Calculated properties

## LiTl$_2$As [R3m]
r²SCAN results
calculated E$_{gap}$: 0.00 eV

## CdInAsS [R3m]
HSE results
calculated E$_{gap}$: 0.86 eV